We ran SevenNet-l3i5 (machine-learned potential) on CoAuAs2 (P-3m1) and found that its volume is 17.1 Å3/atom.

When a (010) slab of NiCoB (Ima2) (thickness t = 4.9 Å) is calculated with DFT-PBEsol, the E_vac − EF is 4.43 eV.

We ran DFT-PBEsol on a neutral oxygen vacancy defect (site 8 of 8) in NbTaAl2O8 (Cm) (36 atoms per supercell) and found that its theoretical largest energy gap near the Fermi level is 2.675 eV and its theoretical energy of the lowest unoccupied state relative to the highest occupied state is 0.924 eV.

We ran HSE03 on a neutral Se vacancy (site 1 of 4) in In3GaSe4 (Cm) (under +1% of biaxial strain in the (10-10) plane, 32-atom cell) and found that its theoretical largest energy gap near the Fermi level is 0.699 eV and its theoretical energy of the lowest unoccupied state relative to the highest occupied state is 0.699 eV.

When Sn2GeSb6S3Te9 (Cm) is calculated with optB88-vdW (remark: doubtful: it includes the strain energy of another functional's geometry), the E_mix (ref. GeSb2STe3 and SnSb2STe3, both R3m) is 0.052 meV atom⁻¹.

When a two-dimensional (2D) nanosheet of stibnite-type Bi2S3 (layer number N = 1) is calculated with PBE+D3(BJ), the mean nearest-neighbour (NN) spacing is 2.656 angstrom, the thickness t measured between outermost atomic centres is 6.343 angstrom, the a-axis length is 4.014 angstrom and the b lattice parameter is 8.962 angstrom.

We ran DFT-r2SCAN on the (110) surface of PtNiAl2 (Pmmm) (10.6 Å film) (remark: doubtful: it includes the strain energy of another functional's geometry) and found that its specific surface energy is 1.43 J/m2.

When a two-dimensional (2D) nanosheet of brucite-type CdH2O2 (layer number N = 1) is calculated with optB88-vdW, the theoretical Eg (direct) is 2.537 eV.

When a neutral germanium-on-silicon antisite in Sn2Ge5Si (P3m1) (32 atoms per supercell) is calculated with DFT-PBE, the theoretical energy of the lowest unoccupied state relative to the highest occupied state is 0.000 eV.

We ran MACE-MPA-0 (machine-learned potential) on Cu2InGaO4 (P-3m1) and found that its G_Hill is 43.82 GPa, its VRH Young's modulus is 118.1 GPa, its elastic stiffness coefficient c11 is 176.9 GPa, its elastic stiffness coefficient c12 is 83.61 GPa, its elastic stiffness coefficient c13 is 87.24 GPa and its elastic stiffness coefficient c33 is 336.9 GPa.

When a neutral Se vacancy (site 4 of 4) in HfSSe (Pm) (24-atom cell, from the pure elements) is calculated with PET-OMat-S+D3(BJ) (machine-learned potential), the formation energy E_f is 3.57 eV.

We ran MACE-MPA-0 (machine-learned potential) on a (10-10) slab of TiHfN2 (P-3m1) (thickness t = 5.3 Å) and found that its specific surface energy is 1.59 J/m2.